Computed values

Crystal & Symmetry & Case & Functional & Remark & Result \\
\hline
(Zn, V)-codoped AlN in the rocksalt structure (8.33% and 4.17% of cation sites, respectively) & - & zero stress, one Al$_{42}$Zn$_4$V$_2$N$_{48}$ special quasirandom structure (SQS) & r2SCAN+rVV10 & not checked against measurements & lattice constant a 4.067 Å \\
Mo substituting for one Si atom at a depth of 1.9 Å in Si-terminated PtSi(011) & - & lattice parameters b < a < c & rev-vdW-DF2 & this method missed its lab check on pure metals & substitution energy (Mo taken from solid Mo, Si returned to solid Si) 2.65 eV; segregation energy (from the like site 5.1 Å deep, negative if this site is favored) -0.50 eV \\
KAu$_4$Sn$_6$ & Fddd & r²SCAN geometry, a < b < c setting & DFT-HSE06 & - & ballistic conductance per area (across the (001) plane) 0.161 ×10¹⁵ S/m²; ballistic conductance per area (across the (100) plane) 0.317 ×10¹⁵ S/m²; ballistic conductance per area (across the (010) plane) 0.351 ×10¹⁵ S/m²; ballistic conductance per area (across the (110) plane) 0.334 ×10¹⁵ S/m²; ballistic conductance per area (across the (101) plane) 0.305 ×10¹⁵ S/m²; ballistic conductance per area (across the (011) plane) 0.336 ×10¹⁵ S/m² \\
gas-phase dissociative ionization e⁻ + SnCl3(OPh) → SnCl2(OPh)⁺ (rearranged) + Cl + 2 e⁻ & - & - & B2GP-PLYP-D3(BJ)//ωB97X-D3(BJ) & not checked against measurements & thermochemical threshold energy at 0 K 10.80 eV \\
unmodified anatase TiO$_2$(101) & - & reaction Ti(OCH3)4* + 4 H* (on O) → Ti vacancy holding 4 H + Ti(OCH3)4(g) at a top Ti atom (originally bonded to 5 O), 1.55 nm² supercell & rev-vdW-DF2//r2SCAN+rVV10 & not checked against measurements; a state may be metastable & desorption energy of the etch product 2.18 eV \\
iridium vacancy on the Ir/Si-terminated (010) face of IrSi in the MnP structure & - & non-reconstructed surface & DFT-r2SCAN & not checked against measurements; the perfect crystal would probably distort at 0 K; a lower path may exist; this ideal face wouldn't be stable in equilibrium; the crystal distorts easily, so it may depend on the cell & Vineyard attempt frequency (along [100]) 5.1 THz; magnitude of the saddle's imaginary frequency (along [100]) 1.9 THz \\
amorphous oxide with a metal composition of In:Ga:Zn = 1:2:1 & - & O atom (neighbours Ga at 1.79 Å (which has 4 O), In at 2.08 Å (5 O), In at 2.31 Å (6 O); 2.77 Å from the defect) at an O vacancy holding one H (charge -1; as H on metal; the missing O was bonded to 1 In and 2 Ga; nearest metals Ga at 1.9 Å, In at 2.5 Å, Ga at 2.7 Å, In at 3.0 Å and In at 3.6 Å) & HSE06 on r2SCAN geometries & such values missed their lab check; a learned potential made the glass; metals trap two of the electrons, and in HSE06 such forms are almost never as stable as charge +1; includes a lasting rearrangement of the glass; the sign means little, as η is near 1 & quadrupole coupling C_Q of ¹⁷O 5.04 MHz; field-gradient asymmetry η 0.97 \\
4-layer stack of H-MoTe2 in AbA BcB AbA BaB stacking & - & atomic planes listed from the bottom, A/B/C for anions and a/b/c for cations & optB86b-vdW & not checked against measurements & spacing between the facing atomic planes of layers 1 and 2 (from the bottom) 3.448 Å; spacing between the facing atomic planes of layers 2 and 3 (from the bottom) 3.453 Å; spacing between the facing atomic planes of layers 3 and 4 (from the bottom) 3.408 Å \\
bond scission of adsorbed SiCl$_2$ that gives SiCl* and Cl* on ruthenium (0001) & - & - & rev-vdW-DF2 & - & Cl-Si distance in the transition state (breaking bond) 2.55 Å; magnitude of the transition state's imaginary frequency (rigid slab) 106 cm-1; net Bader charge on the adsorbate in the transition state 0.02 e; zero-point correction to the forward barrier -0.01 eV \\
gas-phase fragmentation of precursor ion CoCl$_2$(PH$_3$)⁺ to product ion CoCl$_2$⁺ and neutral PH$_3$ & - & - & ωB97M-V//ωB97X-D3(BJ) & not checked against measurements; a ground state's spin is unsure & dissociation energy at 0 K 2.10 eV \\
HCOOH(ads) → COOH(ads) + H(ads) on Mo(110) at a F precoverage of 7.1 nm⁻² & - & supercell area of 1.12 nm² & optB88-vdW//rev-vdW-DF2 & the same calculation in rev-vdW-DF2 missed its lab check on clean surfaces' barriers; the barrier may be too high, as the path starts above the reactants' lowest state; the layer rearranges into a higher form than its reference, and a lower one may exist & reverse activation barrier from the separately adsorbed products 0.72 eV; energy of the transition state less that on the clean surface, both relative to the gas 0.49 eV \\
bare Cu(100) substrate & - & ordered monolayer of the carboxylic acid C13H26O2 (R-COOH → RCOO* + ½ H2, R = dodecyl), 3.94 × 10¹⁴ molecules/cm², 1 per cell & rev-vdW-DF2 & this kind of calculation missed its lab check; such changes were mostly too negative & change in work function on coating -0.90 eV \\
Cu2O(100) with 5.6 bridging OH per nm² (a model of copper's native oxide) versus amorphous SiO2 with 4.1 OH per nm² & - & initial uptake of trichloro(cyclopentadienyl)hafnium with no inhibitor, precursor at 10 Pa & transition-state theory on rev-vdW-DF2//r2SCAN+rVV10 (no better than guessing on published processes) & this method missed its lab check on sticking probabilities; first steps on ideal surfaces, not a film's selectivity; one patch of a glass that a learned potential made; the limits are for a further step that takes 1 s or no time; the slab has a lower form; this approach missed its lab check on selectivity; uptake on SiO2 may be too low & lower limit of log10 of the uptake rate on oxidised Cu over that on SiO2 (150 °C) 1.1; lower limit of log10 of the uptake rate on oxidised Cu over that on SiO2 (250 °C) 1.0; lower limit of log10 of the uptake rate on oxidised Cu over that on SiO2 (350 °C) 0.9; upper limit of log10 of the uptake rate on oxidised Cu over that on SiO2 (150 °C) 2.3; upper limit of log10 of the uptake rate on oxidised Cu over that on SiO2 (250 °C) 3.1; upper limit of log10 of the uptake rate on oxidised Cu over that on SiO2 (350 °C) 3.6 \\
α-cristobalite SiO2(101) with 4.9 F per nm² & - & ligand transfer F* + In(CH3)3 → CH3* + InF(CH3)2, which hands CH3 to a top Si atom (originally bonded to 3 O and 1 F), 1.63 nm² cell & RPBE//r2SCAN+rVV10 & r2SCAN+rVV10 missed its lab check on barriers & activation barrier (from the adsorbed state) 1.21 eV; transition-state energy (relative to the separated reactants) 1.48 eV; reverse barrier (from the adsorbed products) 1.39 eV; overall barrier (largest rise from any state to a later one, desorption included) 1.48 eV \\
Ru$_2$Si & Pnma & Ru_Si–Si_i complex, lowest-energy structure identified & PBEsol + dilute-defect thermodynamics & not checked against measurements & effective (Arrhenius) formation energy at 300 °C (stoichiometric crystal) 3.64 eV; effective (Arrhenius) formation energy at 300 °C (0.2 at.% excess Ru) 3.29 eV; effective (Arrhenius) formation energy at 300 °C (0.2 at.% excess Si) 3.98 eV \\
a-GaZnO (Ga:Zn = 1:1) & - & Zn atom (bonded to 4 O; to 5 O without the defect; 3.27 Å from the defect) at interstitial H (charge +1; as a hydroxyl; nearest metals Ga at 2.4 Å, Ga at 2.6 Å, Zn at 2.6 Å, Zn at 2.6 Å and Zn at 2.6 Å) & HSE06 on r2SCAN geometries & such values missed their lab check; a learned potential made the glass; includes a lasting rearrangement of the glass & quadrupole coupling C_Q of ⁶⁷Zn -22.6 MHz \\